Ba$_2$HfO$_4$ [I4/mmm] (ε$_{biax}$ = +1% in the (110) plane) was studied in GW (G₀W₀@PBE), where its calculated electronic band gap equals 4.73 eV.